According to PET-OMAD-S (machine-learned potential), InZnZr2 (space group Pmmm, #47) has a lowest optical phonon at the zone centre (negative if imaginary) of 106.4 cm⁻¹.

At the HSE12 level, Ti2NbC3 (10-10) (space group P-3m1, #164) (10.7 Å film) (remark: doubtful: it includes the strain energy of another functional's geometry) shows a surface energy of 3.98 J/m2.

According to HSE06, Bi incorporated on the Pt sublattice (BiPt) in a sheet of PtSnHfS6 (1 in 4) has an ionization potential of 6.76 eV.

At the MS-PBEl level, Cd substituting for Ga (site 5 of 7) in Ga7AlSb8 (space group Cm) (1 in 21) (remark: doubtful: it includes the strain energy of another functional's geometry) shows a substitution energy of 0.52 eV.

According to r²SCAN, a neutral Al vacancy (site 1 of 7) in InAl7P2As6 (space group R3m) (48-atom cell, from the pure elements) has a formation energy of 4.69 eV.

At the PBEsol level, MoTiC2 (space group R-3m, #166) shows a formation energy of -0.54 eV/atom.

At the r²SCAN level, Al3PtTi2 (space group P63/mmc, #194) (remark: doubtful: it includes the strain energy of another functional's geometry) shows a formation energy of -0.77 eV/atom.

According to r²SCAN+D3(BJ)-ATM, a neutral vacancy on the Nb sublattice (VNb) in a sheet of Sn2NbS6 (36-atom cell, from the pure elements) has a formation energy of 7.33 eV.